First-principles data

* clean (010) face of orthorhombic NiSi (Pnma, shortest axis b), surface Si atom (bonded to 4 Ni and Si, and to O of the adsorbate; 0.1 Å above the adsorbate-free surface's top heavy atom) beside intact adsorbed acetone, 0.89 nm⁻² coverage: r2SCAN+rVV10 (remark: the thin slab distorts; the surface is metastable, as it has a lower form) shortest Si–Ni bond length 2.26 Å, length of the longest silicon–nickel bond 2.45 Å, length of the Si–Si bond 2.57 Å, length of the Si-O bond to the adsorbed species 1.66 Å